DFT results

AlGa3N4 (No. 121), +1.2% biaxial strain in the (001) plane
functional: GFN1-xTB (tight binding)
strain energy Es: 1.679 meV atom⁻¹
half-trace of the in-plane stress tensor (compression negative): 1.740 GPa

K3AlP2 (Ibam), +1.6% biaxial strain in the (001) plane
functional: vdW-DF-cx
strain energy Es: 2.129 meV atom⁻¹
half-trace of the in-plane stress tensor (compression negative): 0.722 GPa